Calculated properties

According to DFT-r2SCAN, Cu2O3 [Cmmm] has an unscreened free-electron (Drude) plasma energy of 2.31 eV, a smallest principal Drude plasma energy ħω_p of 1.14 eV, a lowest plasmon excitation energy of 5.32 eV, a solar absorptance α_s (opaque) of 52 %, a light transmittance τ_v of a 10 nm layer of 34 % and a width of the hyperbolic frequency range of 0.28 eV.
At the DFT-r2SCAN level, Ru2BaO6 [Pbam] shows a shortest Ru–O bond length of 1.91 angstrom and a shortest Ba–O bond length of 2.68 angstrom.
At the DFT-r2SCAN level, SnZn3Ca2 [Fmmm] shows a real dielectric function ε_1(633 nm) of -6.8 and an ε″(633 nm) of 21.
At the r2SCAN+rVV10 level, Pu2MgCs2S6 [C2/m] shows a shortest Mg–S bond length of 2.66 angstrom, a shortest Pu–S bond length of 2.69 angstrom and a shortest Cs–S bond length of 3.47 angstrom.
According to DFT-HSE06, TaBa3P4 [Pnma] has a theoretical E_g^SOC of 0.00 eV.
According to r2SCAN+U, MgMn5TiP6O24 [P1] has a magnitude of the Ti quadrupole coupling constant of 7.61 MHz and a highest ν_NQR(Ti) of 1.62 MHz.
According to r2SCAN+rVV10, full-Heusler AuBa2Sb has a valence-band separation E_v1 − E_v2 of 0.71 eV.
According to DFT-HSE06, Cs3Rb2OsO6 [C2/m] has a theoretical band-gap energy of 1.3 eV.